1. InGaZnO$_{4}$ (amorphous, quench rate = 3 K/ps), O atom (bonded to 2 Ga and 2 Zn; 2.82 Å from the defect) at an O vacancy (charge +2; the missing O was bonded to 1 Ga and 2 Zn; nearest metals Ga at 2.0 Å, Zn at 2.1 Å, Zn at 2.7 Å, Ga at 3.1 Å and Ga at 3.1 Å): r2SCAN (remark: such values missed their lab check; a learned potential made the glass; the structure isn't a minimum in HSE06; includes a lasting rearrangement of the glass) ¹⁷O quadrupole coupling C_Q (eQV_zz/h) -2.71 MHz, EFG tensor asymmetry 0.47